cubic MgHfCu4 (space group F-43m) by HSE06 -> computed band gap 0.00 eV
MgBeZn2O4 (space group I-42m) by N12-SX -> computed band gap 4.12 eV